Computed values

Task: estimate the r²SCAN result for Hf3Pt [#223].
Answer: cell volume per atom 19.5 Å³ per atom